Calculated properties

Compound & Space group & Case & Functional & Substitution energy [eV] \\
\hline
La9AlSn2 & P4/mmm & Sb substituting for Sn, 1 in 4 & r²SCAN+SOC & -0.63 \\